First-principles data

Crystal  Symmetry  System  Functional  Remark  Result
dimerized (100) face of Si₀.₅Ge₀.₅ (2×1 reconstruction, every dimer atom singly Cl-terminated)  -  SiH4 adsorbed, A = 1.22 nm², P = 10 Pa  transition-state theory on HSE06-D3(BJ)//r²SCAN+rVV10  not checked against measurements; one random arrangement of the alloy  log10 of the equilibrium site occupancy (fraction of sites) by the intact molecule at 250 °C, neglecting reactions -7.7
a-InGaZnO₄ (low density, 5.53 g/cc)  -  O atom (bonded to 1 In, 1 Ga and 2 Zn; 3.51 Å from the defect) at interstitial H (charge +1; as a hydroxyl; nearest metals In at 2.6 Å, In at 2.6 Å, Ga at 2.8 Å, Zn at 3.1 Å and In at 3.1 Å)  DFT (r2SCAN)  such values missed their lab check; a learned potential made the glass; includes a lasting rearrangement of the glass  ¹⁷O quadrupole coupling constant (C_Q) 3.15 MHz; electric-field-gradient (EFG) asymmetry η 0.88
W(110) with its terrace covered by 0.9 Br per nm²  -  etch step *WBr2 + *Br → WBr3(g) (the W is an adatom, and takes Br from the terrace), simulation cell with a 1.13 nm² cross-section parallel to the surface  r²SCAN+rVV10  not checked against measurements  Ea 1.44 eV; reverse reaction barrier with the products still adsorbed 0.27 eV
Br + Rh system (two neutral atoms in free space)  -  lowest state found, referenced to the free atoms  scalar-relativistic ωB97M-V  not checked against measurements; the basis may hold a barely bound electron too tightly  interaction energy at a separation of 0.35 Å 6477.1 eV; interaction energy at a separation of 0.4 Å 4567.3 eV
dissociation of adsorbed Ti(NH₂)Cl₃ into adsorbed Ti(NH)Cl₃ and H on the N/Ti-terminated TiN(100) surface  -  -  r²SCAN+rVV10//rev-vdW-DF2  this method puts whole depositions too far uphill  surface reaction energy ΔE, each adsorbate in its own cell 0.72 eV
alpha-AlF₃ (01-12), 5-fold coordinated site  -  reaction Al* + 3 F* + H2(g) → Al vacancy + AlHF2(g) + HF(g) at a top Al atom (originally bonded to 5 F), simulation cell with a 1.92 nm² cross-section parallel to the surface  HSE06-D3(BJ)//r²SCAN+rVV10  r2SCAN+rVV10 missed its lab check on which materials etch  total reaction energy per atom removed 6.67 eV
aqueous-phase Mo–O bond scission in the MoO₃ cluster model MoO₂(OH)-OMoO₂OH by CH3COOH  -  3 additional explicit water molecules, 1 M etchant, alternative to the lowest pathway found, incoming group binds to the metal first  LC-ωPBE-D3(BJ)/SMD//B3LYP-D4  this method missed its lab check; the metal has fewer neighbors than in many solids, so may react far more easily than its film; the metal may hold too few waters; ωB97M-V's barriers on metals are below measured ones; forms with a further bridge, which can be much lower, were left out  overall free-energy barrier ΔG‡ (25 °C, largest climb from the reactants or any earlier minimum) 60.5 kJ mol⁻¹
gaseous SiCl2(PH3)  -  name: dichloro(phosphine)silicon  binary-encounter-Bethe (BEB) theory on Hartree-Fock orbitals with an ωB97M-V threshold  not checked against measurements  k_ion (Maxwellian electrons, kBT = 2 eV) 5.8e-16 m³/s; k_ion (Maxwellian electrons, kBT = 3 eV) 4e-15 m³/s; k_ion (Maxwellian electrons, kBT = 5 eV) 2.4e-14 m³/s; k_ion (Maxwellian electrons, kBT = 10 eV) 1.1e-13 m³/s
one Cl atom on the otherwise adsorbate-free, distorted (100) surface of cubic TaN  -  -  RPBE  the same calculation in r2SCAN+rVV10 missed its lab check on barriers; the program warned about an electronic state; a soft, vacancy-free slab, unlike the real crystal  adatom migration barrier for hopping in the most favourable direction 0.415 eV; ΔE_hop, second easiest direction 0.583 eV
4H-silicon carbide  P6₃mc  F at the C position, cubic-like C lattice site (k), N↑ − N↓ = 0 at charge +3 and 1 at charge +2 (moments in μB), local-minimum but not lowest-energy structure at charge +3  DFT (r2SCAN)  one charge is never the lowest (negative U)  ΔQ (+3/+2) 2.56 amu^½ Å; ΔR_max between charge states +3 and +2 0.48 angstrom
perovskite SrTiO3 with 1 Zr for Ti in 8 formula units  -  stress-free, space group R3, pseudocubic axes a ≤ b ≤ c, single domain at 0 K and fixed strain  r²SCAN+rVV10 with PBEsol's Born charges and ε∞  this method missed its lab check; the cell is polar, so this may be a frozen ferroelectric's response; omits the quantum motion that keeps real SrTiO3 non-polar  lowest eigenvalue of ε(0) 75.7; intermediate principal value of the static permittivity tensor 110; largest principal static dielectric constant 110
freestanding (-111)-oriented monoclinic HfO₂ (P21/c) thin film with a thickness of 2 cation layers  -  4 O replaced by 2 F apiece on each surface per 44 Å² cell  r²SCAN+rVV10  not checked against measurements; it may have no barrier to the lower form; only metastable  surface stress f along the 6.69 Å cell axis (f > 0 for tension) -1.20 N/m; surface stress component perpendicular to the 6.69 Å axis (positive in tension) -2.50 N/m; absolute shear surface stress along the 6.69 Å lattice vector 0.31 N/m
RuO₄/Ru(10-11) adsorption system  -  -  optB88-vdW//rev-vdW-DF2  the same calculation in rev-vdW-DF2 missed its lab check; some starts fell apart, so it may be short-lived  surface binding energy of the adsorbate, Eb (negative if bound) -6.20 eV; E_form (ref. Ru(s), H₂O(g), H₂(g)) -0.11 eV
wurtzite GaN  P63mc  interstitial Na, in the growth that favours it most, with chemical potentials relative to the elements of -0.15 eV for Na  r²SCAN with HSE06 band edges + a hydrogenic model with r²SCAN's band mass  a lower state may be missing; not checked against measurements  defect formation energy of the 0 charge state for EF at the valence band edge 4.58 eV
the gas-phase dissociation WCp2H2⁻ → WCpH2⁻ + Cp  -  -  ωB97M-V//ωB97X-D3(BJ)  not checked against measurements; the ion is at best metastable  fragmentation energy at 0 K 3.79 eV
N2O adsorbed on bare rutile TiO2(110)  -  coverage 0.87 per nm², intact  r²SCAN+rVV10  -  E_def,surf 0.03 eV; adsorbate deformation energy 0.00 eV; interaction term of the adsorption energy, with adsorbate and surface in their deformed geometries -0.55 eV; nonlocal vdW term of the adsorption energy -0.20 eV; change in zero-point energy upon adsorption 0.03 eV; highest adsorbate harmonic frequency 2349 1/cm
amorphous Al₂O₃ with 7.2 OH/nm²  -  reaction O-H* + Mo(PhEt)2 → O-Mo(PhEt)(PhEt·H)* (Mo(PhEt)2 = bis(ethylbenzene)molybdenum) at a full inhibitor layer of aniline (bound by aniline + OH* → C6H6N* + H2O; 4.5 per nm²), less one molecule per cell,, cell footprint 1.11 nm²  r²SCAN+rVV10  not checked against measurements; from a constrained structure, not a true saddle; one patch of a glass that a learned potential made; the slab has a lower form  transition-state energy relative to the separated reactants 6.06 eV; ETS − EIS, with the adsorbed state as initial state (IS) 6.94 eV; ETS(inhibited) − ETS(uninhibited), each at its best site 5.79 eV
Si(100)-(2×1) with Cl-Si-Si-Cl surface dimers (one Cl per dimer atom)  -  reaction Si2H6 → SiH2(SiH3)* + H* (opening one of the surface's Si-Si bonds), cell footprint 1.18 nm²  optB88-vdW//r²SCAN+rVV10  r2SCAN+rVV10 missed its lab check on barriers; a higher saddle may lie on the way; a lower, reacted state exists  ETS − EIS, with the adsorbed state as initial state (IS) 2.12 eV
amorphous SiO2 with 4.1 Si-CH3 per nm²  -  etch step (*O)3Si(CH3) + H2O(g) → (*O)3Si(OH) + CH4(g) (H2O replacing CH3), at the Si that starts bonded to O at 1.62, O at 1.64, O at 1.67 and C at 1.85 Å, whose 1.85 Å bond breaks, 1.45 nm² cell  HSE06-D3(BJ)//r²SCAN+rVV10 with a ωB97M-V cluster correction  not checked against measurements; one patch of a glass that a learned potential made; one site of one small amorphous model  E_ads of the reactant (negative if bound) -0.34 eV
a single Pd adatom on Pt(110)  -  -  DFT (PBEsol)  -  exchange-reaction energy with a surface atom 0.113 eV
amorphous In-Ga-Zn oxide (In:Ga:Zn = 1:1:2)  -  Zn atom (bonded to 4 O at 1.90 to 2.14 Å), defect-free, quenched sample 6  LAK on r²SCAN geometries  such values missed their lab check; a learned potential made the glass  ⁶⁷Zn NQCC (C_Q) 34.8 MHz
hydrogen-covered Si(001)-(2×1) surface, apart from the reaction site, with one gallium atom directly underneath that site  -  reaction Si2H6(g) → SiH3* + SiH3* (dissociative adsorption) at the two atoms of one dimer (bare Si and bare Si), cell cross-section 2.36 nm² parallel to the surface  HSE06-D3(BJ)//r²SCAN+rVV10  not checked against measurements  reactant adsorption energy (negative if bound) -0.64 eV; energy of reaction, from isolated reactants to product -2.04 eV
gaseous Ru(PMe3)⁺  -  cation of: (trimethylphosphine)ruthenium  ωB97M-V//ωB97X-D3(BJ)  -  ground-state 2S + 1 value 4
bare Mo(110)  -  Ru atom (bonded to 7 C, and to 4 Mo of the surface) of intact adsorbed (2,4-dimethylpentadienyl)(ethylcyclopentadienyl)ruthenium, coverage 0.89 per nm²  RPBE ΔSCF on r²SCAN+rVV10 geometries  its lab check passed, but had no case like this; partly dissociated, with a bond stretched by over 18%; its calibration, in a metal, may not carry over; less sure for a transition metal in a compound  EB(Ru 3d5/2) (EF = 0, calibrated to one experimental line) 279.78 eV